First-principles data

At the LDA level, zinc blende AlN with B on 4.17% of the cation sites and Gd on 4.17% of the cation sites (stress-free, one quasi-random Al44B2Gd2N48 cell) (remark: not checked against measurements) shows a relative energy (wurtzite phase = 0) of 50.9 meV per formula unit.
According to rev-vdW-DF2, the transition-state structure for H diffusing into the Rh(100) slab (the most weakly bound atom of an adsorbed layer of 15.5 H atoms/nm² (9 per cell), with the others left on the surface, between its most stable site up to 2.15 Å deep and that 2.15 to 4.3 Å deep) has a largest H-induced displacement of a host atom (all H atoms in the cell combined) of 0.14 angstrom and a host-lattice strain energy per cell due to all H atoms of 0.38 eV.
According to binary-encounter-Bethe (BEB) theory on Hartree-Fock orbitals with an ωB97M-V threshold, gaseous La(NEtMe)2(OH) (name: bis(ethylmethylamido)(hydroxo)lanthanum) (remark: not checked against measurements) has a total electron-impact ionization cross section Q_ion(50 eV) of 26.6 Å², a total electron-impact ionization cross section Q_ion(70 eV) of 28.3 Å², a total electron-impact ionization cross section Q_ion(100 eV) of 27.7 Å², a total electron-impact ionization cross section Q_ion(200 eV) of 22.1 Å², a total electron-impact ionization cross section Q_ion(500 eV) of 13.0 Å² and a total electron-impact ionization cross section Q_ion(1000 eV) of 7.89 Å².
According to r²SCAN, an added Y atom in a-Ni55W45 (relaxed from the largest voids, mean over sites) (remark: a learned potential made the glass) has a QTAIM charge of Y at the equilibrium position of 1.48 e, a Bader volume of Y at rest of 12.7 Å3, a magnetic moment of Y at its equilibrium site of 0 Bohr magnetons and a separation of the yttrium atom from its closest neighbor in the relaxed state of 2.53 angstrom.
According to ωB97X-D3(BJ), the gas-phase oxidative addition Rh(acac) + Cl2 → Rh(acac)Cl2 (acac: acetylacetonate) has a Cl···Cl separation in the product (cleaved bond) of 3.25 angstrom, a Mayer bond order between the formerly bonded Cl atoms in the product of 0.03, a r(Rh–Cl) for the bond formed in the product of 2.21 angstrom, a Rh-Cl Mayer BO (bond formed, product) of 1.08 and a partial charge on the product's rhodium atom (Hirshfeld scheme) of 0.51 e.
At the r2SCAN+rVV10 level, the reaction GaCl(g) → GaCl* (adsorption of a growth species) on α phase of the clean GaAs(001)-c(4×4) surface (1.28 nm² cell) (remark: not checked against measurements; a bond of the slab itself opens) shows an energy change on adsorption ΔE of -1.32 eV.
According to HSE06, the Mg–Si complex (Mg_Si–Si_N) in beta-Si3N4 (on the N site with 3 Si neighbours at a mean 1.74 Å, net spin 1 μB at charge -2 and 0 μB at charge -3) (remark: the pair isn't bound at some charges) has a mass-weighted lattice relaxation ΔQ between the -2 and -3 charge states of 2.49 amu^½ Å and a largest atomic displacement between the -2 and -3 charge states of 0.25 angstrom.
At the optB86b-vdW on r2SCAN geometries level, iridium impurity atoms dissolved in tetragonal MoSi2 (I4/mmm) (rich limits set by the pure elements or spontaneous vacancies, ignoring other compounds) (remark: not checked against measurements; may not be converged with the cell's size; this route is in doubt) shows an equilibrium E_a for interstitial diffusion from the ground-state site, Mo-rich of 6.01 eV and an equilibrium E_a for interstitial diffusion from the ground-state site, Si-rich of 7.39 eV.
According to r2SCAN on HSE06 geometries, the B–F complex (B_C–F_i) in 4H-SiC (4H polytype, charge -1, spin 1/2, on the quasi-cubic site of C, about Cs symmetry, nucleus: C with 4 Si at 1.88 to 1.90 Å, 3.04 Å from the atom with the most spin, mean of 2 alike) (remark: this charge is never the stable one; in a test radical the isotropic part was over 25% off the all-electron value) has a ¹³C isotropic hyperfine parameter a_iso of 12.2 MHz and an anisotropic ¹³C HFC A_aniso (A∥ = A_iso + 2A_aniso) of 3.07 MHz.
According to HSE06, the Ca–F complex (Ca_Ga–F_O) in β-Ga2O3 (charge +1, spin 1/2, on the O site with 3 Ga at a mean 1.91 Å and the Ga site with 6 O at a mean 2.00 Å, about C1 symmetry, nucleus: Ga with 4 O at 1.80 to 1.90 Å, 1.9 Å from the atom with the most spin) has a ⁶⁹Ga quadrupole coupling constant of 35.5 MHz, a quadrupolar asymmetry parameter η_Q of 0.37, a Voronoi spin population of the atom of -0.005 electrons, a s contribution to the site's PAW-sphere spin magnetisation of -0.004 electrons, a p-orbital spin population in the atom's PAW sphere of -0.009 electrons and an integrated d spin density inside the atomic PAW sphere of 0.005 electrons.
According to r2SCAN+rVV10, a substrate-free film of 6 cation layers cut parallel to (100) from crystalline GeO2 of the α-PbO2 structure type (Pbcn) (indexed on a 4.3 × 5.3 × 4.8 Å cell, with 3 H2O taken up on each face per 25 Å² cell) (remark: not checked against measurements) has a tensile (+) or compressive (−) surface stress along the cell's 4.77 Å axis of -3.63 N/m, a surface stress perpendicular to the 4.77 Å cell edge (tensile positive) of -2.73 N/m and an absolute value of the shear surface stress τ_xy with x parallel to the 4.77 Å lattice vector of 0.18 N/m.
According to r2SCAN+rVV10, Ga-substitutional Si in freestanding ML GaTe (remark: such values missed their lab check) has a (1+/0) level relative to the valence band maximum of 1.38 eV, a donor ionization energy (1+/0) of 0.46 eV, an ε(+1/0) − E_vac of -4.15 eV, an acceptor ionization energy (0/1−) of 1.81 eV, a (0/1−) level's depth below the conduction band minimum of 0.03 eV and an ε(0/-1) − E_vac of -3.72 eV.
According to PBE0-D3(BJ)/SMD//B3LYP-D4, the cleavage of the Al–N bond by aqueous HF2⁻ in the AlCl2(H2O)-NHAl(OH)2(H2O) cluster model of AlN (3 further explicit waters, etchant at 1 mol/L, a path on which the metal first binds the new group) (remark: this method missed its lab check; includes the metal's uptake of water; the metal may hold too few waters; forms with a further bridge, which can be much lower, were left out) has a product-complex free energy at 25 °C, referenced to the free reactants of -94.5 kJ/mol.
At the LDA level, cubic (B1) AlN with 12.5% Mg on the cation sublattice and 4.17% compensating vacancies on the N sublattice (stress-free, one quasi-random Al42Mg6N46 cell) (remark: the same calculation in r2SCAN+rVV10 missed its lab check) shows a relative energy (wurtzite phase = 0) of 106.4 meV per formula unit.
According to r2SCAN+rVV10, a surface Si atom (bonded to Si and 2 Ge, and to O of the adsorbate; 4.2 Å below the adsorbate-free surface's top heavy atom) beside reacted RuO4 (split into ORu (on Ge and Si), 2 × O (on Ge and Si) and O (on Si)) on bare Si0.5Ge0.5(100), with buckled dimers (p(2×2)) (coverage 0.82 per nm²) (remark: one random arrangement of the alloy; other products may be lower) has a silicon–silicon bond length of 2.34 angstrom, a silicon–germanium bond length of 2.42 angstrom and a Si(surface)-O(adsorbate) bond distance of 1.65 angstrom.
According to HSE06, Al on Hf's site next to interstitial H in HfO2 (Pca21) (charge +1, spin 1/2, about C1 symmetry, nucleus: Hf with 7 O at 2.05 to 2.26 Å, 2.13 Å from the atom with the most spin) (remark: a lower, rearranged state exists; the electron may be partly the host's own; the isotropic part lacks core polarization) has a ¹⁷⁷Hf A-tensor eigenvalue of smallest magnitude of -13.0 MHz, a ¹⁷⁷Hf A-tensor eigenvalue of intermediate magnitude of -13.5 MHz and a ¹⁷⁷Hf A-tensor eigenvalue of largest magnitude of -14.4 MHz.
At the PBEsol ΔSCF on HSE06 geometries level, an O atom (bonded to 1 Al at 1.82 Å and 2 Zr at 2.09 to 2.11 Å; 2.4 Å from the defect's centre; at the interface) at an O vacancy (charge +1; spin moment 1 μB; 1.8 Å into the amorphous ZrO2 from the interface) in a stack of amorphous ZrO2 on amorphous Al2O3 (remark: atoms' shifts narrowly missed their lab check; one small model of the interface) shows an O 1s core-level shift in the initial-state approximation, with respect to the same atom in the absence of the defect of 0.66 eV and a final-state component of the O 1s CLS vs. the same atom in the defect-free cell of -0.08 eV.
According to r²SCAN, an orthorhombic NiGe(001) slab (Pnma) (MnP-type structure, axes b < a < c, 17.4 Å slab, cut between atomic planes 1.00 Å apart, with Ge outermost on both sides, reconstructed in a cell of 5.31 × 6.91 Å, for the Ge atom 1.71 Å below the outermost atom) has a net Bader charge of 0.06 e and a d_min(Ge-Ni) of 2.289 angstrom.
According to rev-vdW-DF2, the band of the umbrella of CH3 bonded to Si (3 modes per cell) at the reacting site before the step O-SiMe3* + Al2Me6 → O-Al2Me5* + SiMe4 (earlier: SiMe3(NMe2) binds at O-H and loses NMe2 as HNMe2) on Q³ α-cristobalite SiO2(101) surface (4.9 SiOH nm⁻²) (1.6 nm² cell) (remark: such values missed their lab check in r2SCAN+rVV10) has an ω_harm (intensity-weighted mean) of 1243 cm^-1.
According to r2SCAN molecular dynamics, the recoil ejection of H from the surface of hydrogen-modified silicon (100) (starting surface: clean, p(2×2) asymmetric dimers, amount added: 13.5 atoms/nm²) (kick along the outward normal to the H atom, which has 1 H-Si bond to the surface and is outermost, 1.18 nm² cell at 0 K, one trajectory after a recoil of 4.337 eV) has a potential energy change at 1.93 fs of 0.78 eV, a potential energy change at 4.19 fs of 2.09 eV, a potential energy change at 7.17 fs of 3.07 eV, a potential energy change at 11.07 fs of 3.50 eV and a potential energy change at 17.61 fs of 3.77 eV.
At the r²SCAN level, Ga on Hf's site next to N on O's site in HfZrO4 (Pc) (an ordered alloy, in its lowest form at each charge) (remark: not checked against measurements) shows an Ω_rel for q = +2 with E_F at the valence-band maximum of 3.1 Å3, a relaxation volume at charge +2, Fermi level at the bottom of the conduction band of 7.3 Å3, a biaxial strain coefficient of the formation energy ((001) plane, tensile strain positive) in charge state +2, Fermi energy at the valence-band maximum of -24 meV/% and a first derivative of the defect formation energy with respect to tensile strain, [100] uniaxial stress, q = +2, Fermi level pinned at the top of the valence band of -62 meV/%.
At the HSE06 level, Be on C's site next to Be on C's site in C (Fd-3m) (in its lowest form at each charge) shows a lowest diagonal component of the elastic dipole tensor in its principal axes, for charge state -2 and a Fermi level at the valence band edge (positive if it swells the crystal) of 5.4 eV, a middle eigenvalue of the elastic dipole tensor, charge state -2, E_F at the valence band maximum (positive for lattice expansion) of 30.6 eV and a P_1 in the -2 charge state for E_F = E_v (elastic dipole principal values ordered P_1 ≥ P_2 ≥ P_3, positive for dilatation of the crystal) of 30.6 eV.
At the r2SCAN+rVV10 level, the reaction Ni* + 2 HCl(g) + 2 PMe3(g) → NiCl2(PMe3)2(g) + H2(g) at the added Ni atom (originally bonded to 3 Ni) on Ni(111) with one atom added on the surface (1.30 nm² cell) (remark: not checked against measurements; another spin state is close in energy) shows an overall reaction energy per atom removed of -3.60 eV.
According to PBEsol on HSE06 geometries, a Si dangling bond (backed by three O) (charge 0; spin moment 1 μB; 6.1 Å into the amorphous SiO2 from the interface; nearest its centre are Si at 0.0 Å, O at 1.6 Å and O at 1.6 Å) in a stack of nitrided SiO2 on Si0.75Ge0.25(110) strained to the Si lattice constant (remark: atoms' shifts narrowly missed their lab check; one small model of the interface) has a mean initial-state O 1s core-level shift (CLS) in binding energy due to the defect for 2 atoms at 3.6 Å from its centre of 0.01 eV, a mean initial-state O 1s core-level shift (CLS) in binding energy due to the defect for 2 atoms at 3.7 Å from its centre of 0.01 eV, an initial-state contribution to the defect-induced Si 2p binding-energy shift of an atom 3.8 Å from the defect's center of 0.01 eV and a mean initial-state O 1s core-level shift (CLS) in binding energy due to the defect for 2 atoms at 3.9 Å from its centre of 0.01 eV.
According to LAK on r2SCAN geometries, an O atom (bonded to 2 In and 1 Ga; 3.72 Å from the defect) at an O vacancy holding one H (charge -1; as H on metal; the missing O was bonded to 2 In and 1 Ga; nearest metals Ga at 1.6 Å, In at 2.4 Å, In at 2.5 Å, Ga at 3.2 Å and Ga at 3.4 Å) in indium gallium oxide (amorphous, 1 In per 2 Ga) (remark: such values missed their lab check; a learned potential made the glass; metals trap two of the electrons, and in HSE06 such forms are almost never as stable as charge +1; includes a lasting rearrangement of the glass) has a ¹⁷O quadrupolar coupling constant C_Q of 5.04 MHz.
At the r2SCAN molecular dynamics level, the recoil ejection of GaF from the surface of initially bare amorphous InGaZnO4, then modified (O replaced by 2 F: 3.4 per nm²) (kick along the outward normal to the group GaF as a whole with ligands that it shared with its neighbours, which has 2 Ga-O, 2 Ga-F and 1 F-Zn bonds to the surface and whose Ga lies 1.52 Å below the highest atom, 1.16 nm² cell at 0 K) (remark: not checked against measurements; it passes close to another atom; a weaker kick sends it skimming sideways, and might free it in the end; a learned potential made the glass; the threshold for a recoil of one of its atoms alone could be quite different) shows an E_th for ejection of Ga as GaF3 of 14.5 eV.
According to rev-vdW-DF2//r2SCAN+rVV10, the reaction OH* + H* → O* + H2(g) (elimination from an adsorbed fragment; the group's H leaves with the other site's H, and its O atom bonds to that site) at two neighbouring top atoms (Al-OH and Al-H) on H-terminated AlN(0001) apart from the reaction site (H on three top atoms in four, 1.00 nm² cell) (remark: not checked against measurements; the surface rearranged as it relaxed) has a product desorption energy of 0.11 eV.
According to LAK on r2SCAN geometries, rutile GeO2 (P42/mnm) with Nb on 4.17% of the Ge sites (1.5×10²¹ cm⁻³) (periodic array of neutral dopants, at the undoped r2SCAN lattice, no spin-orbit coupling) (remark: not checked against measurements; other states lie between the host-like edges) has a calculated dopant-induced band-gap change ΔE_g between host-derived band edges of 0.232 eV.
According to HSE06 + one-dimensional multiphonon theory, N on O's site in alpha-Al2O3 (R-3c) (net spin 0 μB at charge +1 and 1 μB at charge 0) (remark: the spin is unsure; a lower electronic state was found; one vibration describes it poorly; such values missed their lab check badly, and real capture can be far faster) has a σ_p(T = 300 K) for direct multiphonon capture of a hole at a defect of charge 0 of 5.8e-16 cm², a σ_p(T = 150 K) for direct multiphonon capture of a hole at a defect of charge 0 of 3.7e-16 cm², a σ_p(T = 450 K) for direct multiphonon capture of a hole at a defect of charge 0 of 1e-15 cm², a direct multiphonon hole capture coefficient at 300 K for the defect in charge state 0 of 4.6e-09 cm³/s and an E_a(σ_p) near 300 K, q = 0 before capture of 0.03 eV.
According to transition-state theory with Eckart tunneling on PBE0-D3(BJ)//ωB97X-D3(BJ), the abstraction Si(OCH3)4(g) + CH3(g) → Si(OCH2)(OCH3)3(g) + CH4(g) has a log10 of the bimolecular rate constant in cm³/(molecule·s) at 100 °C (high-pressure limit) of -16.3, a log10 of the bimolecular rate constant in cm³/(molecule·s) at 200 °C (high-pressure limit) of -15.7, a log10 of the bimolecular rate constant in cm³/(molecule·s) at 300 °C (high-pressure limit) of -15.2 and a log10 of the bimolecular rate constant in cm³/(molecule·s) at 400 °C (high-pressure limit) of -14.8.
At the DD-PBE0 on HSE06 geometries level, the N–Ti complex (N_O–Ti_Mg) in B1 MgO (charge -1, spin 1, about C2 symmetry, nucleus: Ti with 1 N at 2.08 Å and 5 O at 2.19 to 2.20 Å, part of the defect and with the most spin) (remark: transition-metal guests' couplings missed their lab check; much of the isotropic part may be the PAW potential's error; the orbital term is left out, and may be large) shows an isotropic part of the ⁴⁷Ti hyperfine tensor of 40.4 MHz.
According to RPBE, the Ru_Si substitutional defect at the (101) twin boundary in MnP-type NiSi (one solute atom per 1.01 nm²) (remark: not checked against measurements; may depend strongly on the coverage; the fracture surfaces are metastable) has a change in ideal work of separation per segregant atom, Rice-Wang thermodynamic model, segregant remaining at its as-fractured site (negative if embrittling) of 0.41 eV.